Calculated properties

Q: What does r²SCAN give for tetragonal Zr4N3(100) surface (I4/mmm, tetragonal) (11.4 Å film)?
A: The γ_surf is 1.59 J/m^2.

Q: What does HSE06 give for rhombohedral Y3LaO6 (R-3, rhombohedral)?
A: The calculated band gap E_g is 5.12 eV.

Task: estimate the r²SCAN result for orthorhombic FePd7 (Fmmm, orthorhombic).
Answer: density of electronic states g(E) within roughly 0.4 eV on either side of the Fermi level 0.874 states/eV per atom, degree of spin polarisation around E_F -33.92 % and largest atomic spin magnetic moment 3.599 Bohr magnetons

Q: What does LDA give for Sn substituting for Si (site 2 of 2) in tetragonal YSi3 (I4/mmm, tetragonal) (1 in 24) (remark: doubtful: it includes the strain energy of another functional's geometry)?
A: The energy of substitution is 0.62 eV.

Task: estimate the PBEsol result for rhombohedral K2AgNiBr6(10-10) surface (R-3, rhombohedral) (4.2 Å film).
Answer: ionization potential (IP) 6.27 eV

Q: What does HSE06 give for the (100) surface of InP (P42/mnm) (10.8 Å film)?
A: The ionization potential (IP) is 5.68 eV.
Experiment gives InP (F-43m) an ionisation energy of 5.65 eV ((100) face, cleaned and annealed surface, UV photoemission).

Q: What does HISS give for monoclinic RbTlCdSe2(010) surface (C2/m, monoclinic) (4.4 Å film)?
A: The calculated band gap E_g is 2.95 eV.

Task: estimate the r2SCAN+rVV10 result for Ru substituting for Rh in WRh3 (P63/mmc) (1 in 18).
Answer: energy of substitution 0.11 eV

Q: What does LDA give for a two-dimensional structure of hexagonal SbSeCl (P6_3mc, hexagonal) (2 layers) (remark: doubtful)?
A: The ionization potential (IP) is 6.64 eV.

Task: estimate the PBEsol result for trigonal PdPtGe(11-20) surface (P3m1, trigonal) (8.1 Å film).
Answer: γ_surf 1.57 J/m^2

Q: What does HSE06 give for Pt substituting for Au in rhombohedral Au2Sn3 (R-3c, rhombohedral) (1 in 12)?
A: The energy of substitution is -1.19 eV.

Q: What does PET-OMat-S (machine-learned potential) give for CdHgZn3Te5 (R3m)?
A: The bulk modulus K is 38 GPa.

Q: What does PBEsol give for orthorhombic CsKAgSb (Ama2, orthorhombic)?
A: The lowest zone-centre optic mode frequency (negative when imaginary) is 36.06 cm⁻¹.

Q: What does r²SCAN give for Y substituting for Mo in scheelite-type strontium molybdate(VI) (25% Y)?
A: The net μ_spin per cell is 3 Bohr magnetons and the largest atomic spin magnetic moment is 0.813 Bohr magnetons.

Task: estimate the LAK result for Pb7GaSn (P312).
Answer: density of electronic states g(E) within roughly 0.4 eV on either side of the Fermi level 0.475 states/eV per atom

Task: estimate the r²SCAN result for monoclinic Cd4HgO5 (C2/m, monoclinic).
Answer: density of electronic states g(E) within roughly 0.2 eV on either side of the Fermi level 0.258 states/eV per atom